Calculated properties

| crystal | symmetry | system | functional | result |
|---|---|---|---|---|
| TiAu4 | Pnma | - | PET-MAD-S 1.6 (machine-learned potential) | ΔHf -0.29 eV atom⁻¹ |
| BaZrPd₂Sb₂ | P-3m1 | +1.5% biaxial strain in the (0001) plane | DFT-r2SCAN | lattice parameter a 4.650 angstrom; c-axis length 8.131 angstrom; crystal density 7.470 g/cm3; ⟨dNN⟩ 2.915 angstrom; shortest Sb–neighbor distance in the first coordination shell 2.764 angstrom; largest Sb–ligand distance in the first coordination shell 3.528 angstrom |
| InMnVF₆ | P312 | -2.4% uniaxial strain along [11-20] | GW (G0W0 from HSE06) | calculated Eg 5.78 eV |
| Ti₅CuNi₂ | I4/mmm | - | DFT (LDA) | density of states N(E) averaged over approximately EF ± 0.4 eV 1.522 states/eV per atom |